Crystal	Space group	System	Theory	Remark	Result
ordered FeAl0.25Ga0.75Ge	I4mm	-	PBEsol	-	volume 14.0 Å³/atom
CuAgSe4O10	P-1	-	r2SCAN+D4	-	magnetic moment 0.00 μB/atom
Ag2AuIn	F-43m	-	PBEsol	-	volume 17.9 Å³/atom
LaCo2BGe	I4mm	-	r2SCAN	-	volume 15.3 Å³/atom
ordered CdSe0.5Te0.5	P-4m2	uniaxial [001] strain of -1.5%	CHGNet 0.3.0 (machine-learned potential)	-	volume 33.0 Å³/atom
PbZn3TeSeS2	Pm	-	LDA	-	volume 23.5 Å³/atom
HfAlC2	P4/mmm	uniaxially strained by +2.4% along [001], zero transverse strain	HISS	-	calculated band gap 0.00 eV
NaBaAgGeSe4	I-4	-	PBEsol	without LO-TO splitting	highest zone-center phonon 268 cm-1
GeS2	I-42d	+1.2% biaxial strain parallel to (110)	rev-vdW-DF2	doubtful: it relaxed to a cell whose proportions differ from the given one's by over 8%	energy relative to the unstrained cell 1.148 meV/atom; mean in-plane stress, positive in tension 0.651 GPa
Zr2InAs	R3m	-	mBEEF	-	density of states within about 0.2 eV of the Fermi level 0.499 states/eV per atom; mean Fermi velocity 3.900 10⁵ m/s
ordered Sn0.25Si0.25Ge0.5	R3m	under 1 GPa pressure	GFN1-xTB (tight binding)	-	volume 25.0 Å³/atom
ZrNb3S8	P-3m1	-	HSE06+D3(BJ)	without LO-TO splitting	highest zone-center phonon 416 cm-1